wulfenite (lead molybdate) (I4_1/a), (213)-oriented surface; r²SCAN; surface energy 0.33 J/m2
MgTiNi2Bi2 (I-42d), (103) surface, no spin; r²SCAN; surface energy 1.25 J/m2
BePO2N (Cm), (010) surface; r²SCAN; surface energy 2.05 J/m2
LiBe3NOF8 (R3), (3-1-21)-oriented surface; r²SCAN+rVV10; surface energy 0.32 J/m2
YHfTaO6 (P312), (11-22) surface; r²SCAN; surface energy 1.17 J/m2
Cs3AsTe4 (Pnma), (120)-oriented surface; r²SCAN+rVV10; surface energy 0.26 J/m2
Na16Al8Ta5Nb3O40 (P1), (001)-oriented surface; r²SCAN; surface energy 1.34 J/m2
Al2(CN2)3 (R-3c), (10-10)-oriented surface; r²SCAN; surface energy 0.66 J/m2
GaAlSi2Se2 (P-3m1), (10-15)-oriented surface; r²SCAN+D4; surface energy 0.96 J/m2
Mg2TeS (I-42d), (102)-oriented surface; r²SCAN+rVV10; surface energy 0.58 J/m2
KTlGa2Te3 (P2/m), (10-1)-oriented surface; r²SCAN+rVV10; surface energy 0.32 J/m2
Mg2HgCdS4 (Pmn2_1), (100)-oriented surface; r²SCAN; surface energy 0.47 J/m2
dolomite calcium magnesium carbonate, (01-12)-oriented surface; r²SCAN; surface energy 0.74 J/m2
GdAu3O6 (P-3), (0001)-oriented surface; r²SCAN; surface energy 0.66 J/m2
CaPb4Se5 (I4/m), (130)-oriented surface; r²SCAN+rVV10; surface energy 0.39 J/m2
Lu5Zr3Co16 (P-4m2), (101)-oriented surface; r²SCAN; surface energy 2.07 J/m2
CsGa5Sb6 (P4_2/nnm), (001)-oriented surface; r²SCAN+rVV10 (remark: may be polar); surface energy 0.70 J/m2
MnAl2CrN4 (I-4), (112)-oriented surface; r²SCAN (remark: may be polar); surface energy 1.80 J/m2
KNaPtTe (Pmmn), (011) surface; r²SCAN; surface energy 0.38 J/m2
Lu3GeS2 (Immm), (010)-oriented surface; r²SCAN; surface energy 0.83 J/m2
(S6)(As4O6) (R-3m), (11-23)-oriented surface; r²SCAN+rVV10; surface energy 0.17 J/m2
MgPdO3 (P21/c), (010) surface; r²SCAN+rVV10; surface energy 1.90 J/m2
LiSiC (P6_3/mmc), (0001)-oriented surface; r²SCAN; surface energy 0.24 J/m2
Ni3Ge (P6_3/mmc), (10-10)-oriented surface, non-spin-polarized; r²SCAN; surface energy 1.75 J/m2
AcHgIn (P6_3mc), (10-13)-oriented surface; r²SCAN+rVV10; surface energy 1.06 J/m2
LiY6Al3S14 (P3), (02-21)-oriented surface; r²SCAN+rVV10; surface energy 0.86 J/m2
HfZr5N8 (R-3m), (01-12)-oriented surface; r²SCAN; surface energy 1.25 J/m2
Ba3Bi3TaO12 (R-3m), (10-10) surface; r²SCAN; surface energy 0.65 J/m2
TaMo2Si6 (I4/mmm), (110)-oriented surface; r²SCAN; surface energy 2.27 J/m2
In4Bi3 (I-43d), (100)-oriented surface; r²SCAN (remark: perhaps lowered by a distortion); surface energy 0.36 J/m2
Hf2TcB2 (P4/mbm), (301)-oriented surface; r²SCAN; surface energy 3.23 J/m2
Hf2Zr2Os2PdPtSb4 (R3m), (10-17) surface; r²SCAN (remark: may be polar); surface energy 1.74 J/m2